DFT results

Compound & Space group & Functional & Remark & Result \\
\hline
PtCu3 & R-3m & PET-OMat-S (machine-learned potential) & - & volume 13.0 Å3/atom \\
ordered In₀.₇₅Al₀.₂₅P₀.₅As₀.₅ & No. 8 & LDA & - & volume 24.8 Å3/atom \\
ScPt₂Al & No. 194 & PBEsol & - & enthalpy of formation -1.16 eV/atom \\
RuGa2 & I4/mmm & GAM & - & isotropic shear modulus μ (Hill approximation) 120.8 GPa; Young's modulus (Voigt–Reuss–Hill average) 291.7 GPa; elastic stiffness constant C11 262.1 GPa; elastic stiffness constant C12 139.7 GPa; elastic stiffness constant C13 99.46 GPa; elastic stiffness constant C33 292.1 GPa \\
La₂SbTe & No. 12 & LDA & - & volume 32.6 Å3/atom \\
Zn₇S₃Te₄ & No. 44 & r²SCAN & - & enthalpy of formation -0.69 eV/atom \\
RbLi₂As & No. 225 & RPA@r²SCAN & doubtful: it includes the strain energy of another functional's geometry & enthalpy of formation -0.50 eV/atom \\
Zr₆AuGa & No. 200 & PBEsol & - & ν_H 0.279; longitudinal sound velocity v_l (polycrystalline) 4.895 km/s; transverse sound velocity v_t of the polycrystalline aggregate 2.710 km/s; θ_D from the mean sound velocity 330.9 K \\